{"formula": "Zr₃Ge₃N₈", "sg": "R3", "xc": "GGA-PBE", "hole mass (harmonic mean over directions) [m_e]": 1.362}
{"formula": "SnSiO₄", "sg": "C2", "case": "+1.6% [010] uniaxial strain", "xc": "GGA-PBEsol", "remark": "doubtful", "hole mass (harmonic mean over directions) [m_e]": 6.914}
{"formula": "W₂SSe₃", "case": "freestanding sheet, +2% in-plane uniaxial strain perpendicular to the shortest lattice vector", "xc": "GFN1-xTB (tight binding)", "hole mass (harmonic mean over directions) [m_e]": 0.772, "energy relative to the unstrained cell [meV/atom]": 3.950, "uniaxial stress, positive in tension [N/m]": 2.010}
{"formula": "InGaS2", "case": "sheet, on the lattice of InGaSe2", "xc": "LDA", "remark": "doubtful", "hole mass (harmonic mean over directions) [m_e]": 2.148}
{"formula": "Pb₃SnTi₂O₉", "sg": "P4mm", "xc": "GGA-PBE", "hole mass (harmonic mean over directions) [m_e]": 0.719, "shear modulus (Hill average) [GPa]": 32.17, "Young's modulus (Hill average) [GPa]": 83.44, "elastic constant C11 [GPa]": 173.7, "elastic constant C12 [GPa]": 88.80}
{"formula": "ScInN₂", "sg": "Pmn2₁", "case": "+0.8% [001] uniaxial strain", "xc": "r²SCAN+D3(BJ)", "hole mass (harmonic mean over directions) [m_e]": 1.058, "energy relative to the unstrained cell [meV/atom]": 0.227, "uniaxial stress, positive in tension [GPa]": 0.618}
{"formula": "BaSrTi2O6", "sg": "Pm", "xc": "GGA-PBEsol", "remark": "doubtful", "hole mass (harmonic mean over directions) [m_e]": 1.179}
{"formula": "CrNbO₄", "sg": "Imm2", "xc": "GGA-PBE", "hole mass (harmonic mean over directions) [m_e]": 2.014, "largest spin moment on one atom [μB]": 2.669}
{"formula": "wurtzite GaAs", "sg": "P6₃mc", "xc": "r²SCAN", "hole mass (harmonic mean over directions) [m_e]": 0.137, "shear modulus (Hill average) [GPa]": 46.73, "Young's modulus (Hill average) [GPa]": 115.5, "elastic constant C11 [GPa]": 140.5, "elastic constant C12 [GPa]": 46.01, "expt.": "GaAs (zincblende, F-43m): hole mass 0.47 m_e (300 K), shear modulus 48.8 GPa (isotropic polycrystal average), Young's modulus 120 GPa"}
{"formula": "W3MoS8", "sg": "Imm2", "xc": "vdW-DF-cx", "hole mass (harmonic mean over directions) [m_e]": 0.646}
{"formula": "rhombohedral LaGaO₃", "case": "+0.75% [0001] uniaxial strain", "xc": "r²SCAN+D4", "remark": "doubtful", "hole mass (harmonic mean over directions) [m_e]": 1.308}
{"formula": "CaCdF₄", "sg": "R3̄m", "case": "(101̄0)-plane biaxial strain: +1.5%", "xc": "LDA", "remark": "doubtful", "hole mass (harmonic mean over directions) [m_e]": 3.727}
{"formula": "Cs₂CdPbI₆", "sg": "Fm3̄m", "xc": "LDA", "hole mass (harmonic mean over directions) [m_e]": 0.444, "shear modulus (Hill average) [GPa]": 9.51, "Young's modulus (Hill average) [GPa]": 25.36, "elastic constant C11 [GPa]": 50.38, "elastic constant C12 [GPa]": 12.76}
{"formula": "HfZrSi2O8", "sg": "Amm2", "case": "at 1.5 GPa", "xc": "GGA-PBEsol", "hole mass (harmonic mean over directions) [m_e]": 1.255}
{"formula": "Ge₂Y₂Te₅", "sg": "P3̄m1", "xc": "rVV10", "hole mass (harmonic mean over directions) [m_e]": 1.235}
{"formula": "SnSi5C6", "sg": "P3m1", "case": "-3% uniaxial strain along [1-100]", "xc": "GLLB-SC", "hole mass (harmonic mean over directions) [m_e]": 0.587}
{"formula": "Li₄TiO₄", "sg": "Cmcm", "case": "shear strain of +2.25% between the [001] and [010] directions", "xc": "GGA-PBEsol", "remark": "doubtful", "hole mass (harmonic mean over directions) [m_e]": 2.181}
{"formula": "ZnSiO₃", "sg": "Pbcm", "xc": "r²SCAN", "hole mass (harmonic mean over directions) [m_e]": 1.546}
{"formula": "SnGe₃Te₄", "sg": "Cm", "case": "(001)-plane biaxial strain: -1.2%", "xc": "GGA-PBEsol", "remark": "doubtful: the gap is so narrow that the bands may be inverted", "hole mass (harmonic mean over directions) [m_e]": 0.115}
{"formula": "Ag₂TaSbO₆", "sg": "R3̄", "xc": "GGA-PBEsol", "hole mass (harmonic mean over directions) [m_e]": 2.028}
{"formula": "CsLi3S2", "sg": "P-3m1", "case": "+2% biaxial strain in the (0001) plane, other dimensions held", "xc": "r²SCAN", "remark": "doubtful", "hole mass (harmonic mean over directions) [m_e]": 2.803}
{"formula": "gamma-TaNO", "case": "-0.8% [100] uniaxial strain", "xc": "RPBE", "remark": "doubtful", "hole mass (harmonic mean over directions) [m_e]": 1.126}
{"formula": "Na₅Cl₃Br₂", "sg": "Immm", "xc": "GGA-PBEsol", "hole mass (harmonic mean over directions) [m_e]": 1.264}
{"formula": "SbBN2", "sg": "R3", "xc": "PBE+D3(BJ)", "remark": "doubtful", "hole mass (harmonic mean over directions) [m_e]": 3.247}